Calculated properties

| formula | symmetry | case | theory | remark | result | observed |
|---|---|---|---|---|---|---|
| rhombohedral MgNi₂Cu₃ | R3̄m | (0001)-oriented surface, slab thickness = 6.3 Å | DFT-PBEsol | - | surface energy 1.31 J/m² | - |
| monoclinic Y₈RuCu₂ | C2/m | - | MACE-MPA-0 (machine-learned potential) | without LO-TO splitting | highest zone-center phonon 170 cm⁻¹ | - |
| monoclinic W₂Mo₃S₆Se₄ | Cm | - | rev-vdW-DF2 | - | formation energy -0.86 eV per atom | - |
| tetragonal ZnSe (zinc(II) selenide) | P4₂/mnm | (110)-oriented surface, slab thickness = 12.1 Å | PET-OMat-S+D3(BJ) (machine-learned potential) | doubtful: the cell's symmetry or starting geometry may have kept it from a lower structure | surface energy 1.28 J/m² | ZnSe (F-43m): surface energy = 0.6 J/m² ((110) face, fracture energy, fracture experiments) |
| orthorhombic CaCu₂O₃ | Pmmn | In incorporated on the Ca sublattice, 1 out of 8 | r2SCAN+rVV10+SOC | - | density of states within about 0.4 eV of the Fermi level 0.313 states/eV per atom | - |
| LaIrZn | P-6m2 | (11-20) surface, 6.5 Å film | DFT-PBEsol | - | density of states within about 0.2 eV of the Fermi level 0.430 states/eV per atom | - |
| tetragonal barium peroxide | I4/mmm | Gd incorporated on the Ba sublattice, 1 out of 8 | hybrid DFT (HSE06) | - | calculated gap between filled and empty levels 2.921 eV; net spin moment of the cell 6 μB; largest spin moment on one atom 6.892 μB | - |
| triclinic Ba₂Se₃S | P1 | neutral Se vacancy (site 2 of 3), 36-atom simulation cell, with respect to the elemental phases | MACE-MPA-0 (machine-learned potential) | - | formation energy 0.63 eV | - |
| monoclinic InSb₅Te₉ | Cm | 2D sheet, 2-layer | HISS | doubtful | ionization energy 5.28 eV | - |
| β-RbCO₂ | - | (010)-oriented surface, slab thickness = 22.6 Å | SevenNet-0+D3(BJ) (machine-learned potential) | - | surface energy 1.22 J/m² | - |
| rhombohedral Mg₃AuZn₈ | R3m | - | TM | doubtful: it includes the strain energy of another functional's geometry | formation energy -0.13 eV per atom | - |
| hexagonal NpPd₃ | P6₃/mmc | - | DFT (LDA) | - | density of states within about 0.4 eV of the Fermi level 2.061 states/eV per atom; spin polarisation near the Fermi level 93.56 %; largest spin moment on one atom 3.109 μB | NpPd3 (phase not stated): ordered moment = 2 μB (for Np) |
| Sn4PtS8Se2 | Cm | sheet, 1 layer | PET-MAD-S 1.6+D3(BJ) (machine-learned potential) | - | formation energy -0.48 eV per atom | - |
| IrIn6 | P4/mmm | Cd substituting for In (site 1 of 3), 1 in 24 | DFT (r2SCAN) | - | density of states within about 0.4 eV of the Fermi level 0.411 states/eV per atom | - |
| RhCo | - | (110) slab, ≈9-Å-thick layer, film plane {100} in the underlying cubic frame, outermost Co exchanged for Al | hybrid DFT (HSE06) | doubtful | work function 5.00 eV | - |
| KCr5S8 | C2/m | neutral S vacancy (site 1 of 4), 28-atom cell | hybrid DFT (HSE06) | not the ground state | calculated widest gap near the Fermi level 0.656 eV; calculated gap between filled and empty levels 0.162 eV; net spin moment of the cell 32 μB; largest spin moment on one atom 3.345 μB | - |
| In2Ag2Au2BiSb | Amm2 | - | hybrid DFT (HSE06) | doubtful: it includes the strain energy of another functional's geometry | formation energy -0.03 eV per atom | - |
| KAl2NbO6 | C2/c | neutral O vacancy (site 2 of 3), 40-atom cell, from the pure elements | SevenNet-l3i5 (machine-learned potential) | - | formation energy 5.17 eV | - |
| tetragonal VFeIrRh | I4̄m2 | neutral Ir vacancy, supercell of 32 atoms | DFT (r2SCAN) | doubtful | density of states within about 0.4 eV of the Fermi level 0.785 states/eV per atom; net spin moment of the cell 0.000 μB; largest spin moment on one atom 3.204 μB | - |
| monoclinic La₂Pd₂AlGa₃Ge₂ | C2 | - | SevenNet-0 (machine-learned potential) | - | volume 20.2 Å³ per atom | - |
| CaV2O5 | Pmmn | La substituting for Ca, 1 in 4 | r2SCAN50 | - | calculated widest gap near the Fermi level 2.855 eV; calculated gap between filled and empty levels 2.806 eV; net spin moment of the cell 1 μB; largest spin moment on one atom 1.213 μB | - |
| Sc2Ir6B | Fm-3m | (111) surface, 18.4 Å film | DFT (LDA) | - | work function 5.42 eV | - |
| orthorhombic LiCe₂O₃H | Immm | (100)-oriented surface, slab thickness = 6.9 Å | hybrid DFT (HSE06) | doubtful: it includes the strain energy of another functional's geometry | surface energy 0.89 J/m² | - |
| hexagonal Fe₂Si (diiron silicide) | P6̄2m | Os incorporated on the Fe sublattice (13-fold site), 1 out of 18 | PET-OMat-S (machine-learned potential) | - | substitution energy 0.55 eV | - |